First-principles data

Calculations on a neutral Al-on-Ga antisite (site 1 of 3) in Ga3AlN4 (space group Fmm2) (32-atom cell, from the pure elements) with hybrid DFT (HSE06) yield a formation enthalpy of -1.86 eV. Calculations on a neutral N vacancy (site 3 of 6) in Hf2TaNb3N6 (space group P3m1) (48-atom cell, from the pure elements) with DFT (PBEsol) yield a formation enthalpy of 3.19 eV.